{"compound": "rutile TiO2", "space_group": "P42/mnm", "method": "SevenNet-l3i5 (machine-learned potential)", "ΔE vs. anatase [meV atom⁻¹]": 31.25}